Calculated properties

clean Ru(0001) surface, surface Ru atom (bonded to 9 Ru, and to N and Ti of the adsorbate; 0.1 Å above the adsorbate-free surface's top heavy atom; one of 2 alike) beside the adsorbed product of the step Ti(NMe2)3* → Ti(NMe2)2* + NMe2* (earlier: Ti(NMe2)4 dissociates at its bond to NMe2), coverage 0.99 × 10¹⁴ cm⁻² | r2SCAN+rVV10 (remark: the product may have lower forms) | shortest Ru-Ru bond distance: 2.60 Å | longest Ru–Ru bond length: 2.76 Å | interatomic distance of the Ru-N bond (substrate to adsorbate): 2.15 Å | interatomic distance of the Ru-Ti bond (substrate to adsorbate): 3.33 Å